DFT results

According to DFT (r2SCAN), a Zn atom (bonded to 4 O; to 3 O without the defect; 2.71 Å from the defect) at interstitial H (charge -1; as a hydroxyl; nearest metals Zn at 2.6 Å, Zn at 2.7 Å, In at 2.7 Å, Ga at 3.1 Å and Ga at 3.3 Å) in InGaZnO<sub>4</sub> (amorphous) (remark: not checked against measurements; a learned potential made the glass; metals trap two of the electrons, and in HSE06 such forms are almost never as stable as charge +1; includes a lasting rearrangement of the glass; without the cell's charged background, about 0.2 eV higher per unit of positive charge; with the core hole its sign may differ) has a Zn 1s binding energy shift in the initial-state approximation, relative to the Zn mean in the pristine film of -0.04 eV and an initial-state Zn 1s core-level shift (CLS) from the same atom's binding energy in the pristine structure of -0.25 eV.